Calculated properties

DFT (r2SCAN) predicts that ZrPdAgIn (space group F-43m, No. 216) has an ε″ (interband, 0.5 eV) of 18, an ε″ (interband, 0.75 eV) of 25, an ε″ (interband, 1 eV) of 31, an ε″ (interband, 1.25 eV) of 27, an ε″ (interband, 1.5 eV) of 22 and an ε″ (interband, 2 eV) of 11.

DFT (r2SCAN) predicts that K3LiPtO4 (space group C2/c, No. 15) has a formation energy of -1.4 eV atom⁻¹.

DFT (r2SCAN) predicts that Cu3Co3S8 (space group R-3m, No. 166) has a color coordinate L* of 74, a CIELAB a* of -5, a colour coordinate b* of 1 and a C* value in CIELAB color space of 6.

DFT (r2SCAN) gives BaPuN2 (space group P6_3/mmc, No. 194) an abs(m_spin) on Pu (SOC) of 3.55 μB, an abs(m_spin) on N (SOC) of 0.18 μB and a net spin moment μ_S from a spin-orbit calculation of 3.85 μB per formula unit.

r2SCAN shifted to the HSE06 gap gives Cu2ScAlO4 (space group P-3m1, No. 164) an energy at which direct absorption first reaches 1 per micrometre of 3.64 eV, a theoretical absorption onset energy minus bandgap of 0.24 eV, an energy at which direct absorption first reaches 10 per micrometre of 3.66 eV, a direct optical absorption coefficient α at λ = 589 nm of 0.00 per μm and an ideal solar cell efficiency for a 0.5 μm thick absorber with direct absorption only of 0.7 %.

r2SCAN + spin-orbit coupling predicts that W2MoSe2S4 (space group P3m1, No. 156) has a r2SCAN band gap with spin-orbit coupling of 1.04 eV.

r2SCAN+U gives double perovskite Sr2CoNbO6 (space group Fm-3m, No. 225) an effective mass of electrons of 0.62 m_0.

DFT (r2SCAN) predicts that Ag2AuZn (space group I4/mmm, No. 139) has a mean atomic volume of 16 Å^3/atom.